DFT results

Crystal & Space group & Functional & Reciprocal of the direction-averaged inverse hole effective mass [mₑ] \\
\hline
ScGe2SbSe5 & P3m1, #156 & r2SCAN+rVV10 & 0.812 \\